First-principles data

Crystal, Symmetry, Case, Functional, Remark, E_f [eV]
FrAgS, Cmcm, "neutral Fr self-interstitial (Fr_i), 24-atom supercell, referenced to the pure elements", HSE06, doubtful: it includes the strain energy of another functional's geometry, 3.03
InGaNAs, Pmm2, "neutral In vacancy, 32-atom cell, from the pure elements", r²SCAN+SOC, doubtful: it includes the strain energy of another functional's geometry, 0.77
ordered Hg0.5Zn0.5Se, Pmn2_1, "neutral F at an interstitial site (F_i), 32-atom supercell, referenced to the pure elements", LDA, doubtful: it includes the strain energy of another functional's geometry, -1.87
CsSnFBr2, P-1, "neutral Cs vacancy (VCs), 30-atom supercell, referenced to the pure elements", LDA, doubtful: it includes the strain energy of another functional's geometry, 4.61
ordered PbSnS1.5Se0.5, P4mm, "neutral S on the Se site (SSe), 32-atom supercell, referenced to the pure elements", HSE06, doubtful: it includes the strain energy of another functional's geometry, -0.07
Sb3AsTe3, C2/m, "neutral Te vacancy (VTe) (site 1 of 3), 42-atom supercell, referenced to the pure elements", HSE06+D3(BJ), doubtful: it includes the strain energy of another functional's geometry, 2.18
BaPd2Ga, Pmmn, "neutral Ba self-interstitial (Ba_i), 32-atom supercell, referenced to the pure elements", PET-OMat-S (machine-learned potential), -, 2.10
NbCo7, Fm-3m, "neutral Co vacancy (next to 12 Co), 32-atom cell, Nb-rich", PBEsol, -, 2.52
Hf2TaSe6, -, "neutral Se vacancy (VSe) (next to 3 Hf) in a sheet, 27-atom supercell, referenced to the pure elements", r²SCAN, -, 3.20
Au8Ge, I4/mmm, "neutral Ge on the Au site (GeAu) (next to 10 Au and 2 Ge), 27-atom simulation cell, Ge-rich chemical potentials", BEEF-vdW, doubtful: it includes the strain energy of another functional's geometry, 0.51
Zr2Cu2GeSiP2, P-4m2, "neutral Ge-on-Si antisite, 32-atom cell, from the pure elements", HSE06, doubtful: it includes the strain energy of another functional's geometry, 0.10
SrLaCuSe3, P-1, "neutral Cu on the Se site (CuSe) (3-fold site), 36-atom supercell, referenced to the pure elements", HSE06, doubtful: it includes the strain energy of another functional's geometry, 4.17
ZrTa3Ir4Si4, Pm, "neutral Ta vacancy (VTa) (next to 6 Ir, 5 Si, 2 Ta and 2 Zr), 24-atom supercell, referenced to the pure elements", vdW-DF-cx, doubtful: it includes the strain energy of another functional's geometry, 3.39
Pd4CuGaAs, P4/mmm, "neutral He at an interstitial site (He_i), 28-atom supercell, referenced to the pure elements", PBEsol, -, 1.43
Mg2Pb3S3Se2, Cm, "neutral Pb vacancy (VPb) (site 2 of 3), 30-atom supercell, referenced to the pure elements", r²SCAN, doubtful, 2.25
Ba5Ca, Amm2, "neutral Ca on the Ba site (CaBa) (site 1 of 5), 36-atom simulation cell, Ca-rich chemical potentials", optB88-vdW, doubtful: it includes the strain energy of another functional's geometry, 0.17